Computed values

| Crystal | Case | Method | Remark | Energy relative to the wurtzite-type (B4) structure [meV per formula unit] |
|---|---|---|---|---|
| h-BN-like bulk ZnO (layers kept flat) with 25 cat.% Mg overall and alternating Mg-containing and Mg-free basal planes | unstrained Zn$_{36}$Mg$_{12}$O$_{48}$ supercell | DFT-r2SCAN | not checked against measurements | 70.3 |
| h-BN-like ZnO with 50% Ca substitution on the cation sublattice, layers constrained to be planar | 0 GPa, Zn$_{24}$Ca$_{24}$O$_{48}$ quasirandom supercell, single configuration | DFT-r2SCAN | not checked against measurements | 27.2 |
| layered hexagonal (held flat) ZnO with Be on 33.3% of the cation sites | stress-free, one quasi-random Zn32Be16O48 cell | DFT (LDA) | not checked against measurements | 222.9 |
| h-BN-like GaN with 8.33% La substitution on the cation sublattice, layers constrained to be planar | 0 GPa, Ga$_{44}$La$_4$N$_{48}$ quasirandom supercell, single configuration | DFT-r2SCAN | not checked against measurements | 438.1 |
| zinc blende Al0.67Sc0.33N with Y on 16.7% of the cation sites | stress-free, one quasi-random Al24Sc16Y8N48 cell | DFT-PBEsol | not checked against measurements | 149.8 |
| rocksalt GaN co-doped with 8.33% Be on the cation sublattice and 8.33% O on the anion sublattice | 0 GPa, Ga$_{44}$Be$_4$N$_{44}$O$_4$ quasirandom supercell, single configuration | DFT (LDA) | the same calculation in r2SCAN+rVV10 missed its lab check | 820.5 |
| zinc blende GaN with Mg on 4.17% of the cation sites and O on 4.17% of the anion sites | stress-free, one quasi-random Ga46Mg2N46O2 cell | HSE06 on r2SCAN+rVV10 geometries | not checked against measurements | 21.7 |
| layered hexagonal (held flat) Zn0.67Mg0.33O with Sn on 2.08% of the cation sites and compensating vacancies on 2.08% of the cation sites | stress-free, one quasi-random Zn30Mg16SnO48 cell | HSE06 on r2SCAN+rVV10 geometries | not checked against measurements | 33.7 |
| rock-salt Al$_{0.67}$Sc$_{0.33}$N doped with 12.5 at.% Lu (cation basis) | 0 GPa, Al$_{26}$Sc$_{16}$Lu$_6$N$_{48}$ quasirandom supercell, single configuration | HSE06 on r2SCAN+rVV10 geometries | the same calculation in r2SCAN+rVV10 missed its lab check | 117.7 |
| zinc blende AlN with Sc on 50% of the cation sites | stress-free, one quasi-random Al24Sc24N48 cell | DFT-PBEsol | not checked against measurements | 162.6 |
| rock-salt Al$_{0.67}$Sc$_{0.33}$N co-doped with 2.08 at.% Mg and 2.08 at.% Hf (cation basis) | 0 GPa, Al$_{30}$Sc$_{16}$HfMgN$_{48}$ quasirandom supercell, single configuration | DFT-PBEsol | the same calculation in r2SCAN+rVV10 missed its lab check | 18.2 |
| rock-salt AlN doped with 4.17 at.% Lu (cation basis) | 0 GPa, Al$_{46}$Lu$_2$N$_{48}$ quasirandom supercell, single configuration | r2SCAN+rVV10 | this method missed its lab check | 312.2 |
| h-BN-like GaN with 8.33% In substitution on the cation sublattice, layers constrained to be planar | 0 GPa, Ga$_{44}$In$_4$N$_{48}$ quasirandom supercell, single configuration | r2SCAN+rVV10 | not checked against measurements | 472.6 |
| h-BN-like Al$_{0.67}$Sc$_{0.33}$N with 4.17% Lu substitution on the cation sublattice, layers constrained to be planar | 0 GPa, Al$_{30}$Sc$_{16}$Lu$_2$N$_{48}$ quasirandom supercell, single configuration | DFT-PBEsol | not checked against measurements | 42.9 |
| rock-salt Al$_{0.67}$Sc$_{0.33}$N doped with 16.7 at.% B (cation basis) | 0 GPa, Al$_{24}$Sc$_{16}$B$_8$N$_{48}$ quasirandom supercell, single configuration | r2SCAN+rVV10 | this method missed its lab check | 121.0 |
| rock salt AlN with Zn on 4.17% of the cation sites and Ta on 2.08% of the cation sites | stress-free, one quasi-random Al45Zn2TaN48 cell | DFT-PBEsol | the same calculation in r2SCAN+rVV10 missed its lab check | 220.9 |